| crystal | space group | method | remark | mean electron mass [electron masses] |
|---|---|---|---|---|
| Na2LaBiS4 (sodium lanthanum bismuth sulfide) | P2/m, #10 | OFR2 | doubtful | 0.41 |
| ordered Mg0.4Zn0.6O | Imm2, #44 | r²SCAN+rVV10 | - | 0.28 |
| BeMg3SeTe2S | Cm, #8 | r2SCAN | - | 0.31 |
| AuAlS2 (gold aluminum sulfide) | Pccm, #49 | TASK | - | 0.37 |
| Zn2Al2Se5 | P-3m1 | rVV10 | - | 0.28 |
| SrHfIrAl intermetallic | F-43m, #216 | SCAN | - | 0.75 |
| Fr6H2Br3Cl | Cm, #8 | PBEsol | - | 0.41 |
| ZnSnAsSb | I212121, #24 | HSE06 | doubtful: the gap is so narrow that the bands may be inverted | 0.02 |
| Li2Ca2Br5Cl | P1, #1 | HSE06 | - | 0.35 |
| BaAl2Ge2O8 | P-3, #147 | mTASK | - | 0.55 |
| GaSBr | C2/m, #12 | r²SCAN+rVV10 | doubtful | 0.48 |
| BaRaCaSeO6 | F-43m, #216 | PBEsol | - | 0.47 |
| Zn3PI3 | Pm, #6 | PBEsol | - | 0.17 |
| CsLiTeBr5Cl | P1, #1 | r2SCAN | - | 1.88 |
| MgGaAlSe2STe | P1, #1 | r2SCAN | - | 0.26 |
| B5N4Sb | I-4, #82 | PBEsol | doubtful | 0.33 |
| Rb4HgP2 (rubidium mercury phosphide) | R-3m, #166 | r2SCAN | - | 0.30 |
| Na2CdGeSe4 | I-42m, #121 | PBEsol+D3 | - | 0.41 |
| In2Al3P4As | R3m, #160 | r²SCAN-L | - | 0.38 |
| Y3CuO6 | P2/m | MS-PBEl | - | 1.43 |
| BiGaO3 (bismuth gallium oxide) | R-3, #148 | r²SCAN+D3(BJ) | - | 0.95 |
| Ba4Hf3TiO12 (barium hafnium titanium oxide) | Amm2, #38 | r2SCAN | - | 2.20 |
| AuPSe4 | P-1, #2 | r²SCAN+D3(BJ) | doubtful | 0.67 |
| ordered In0.8Ga0.2P | I-4, #82 | PBEsol | - | 0.06 |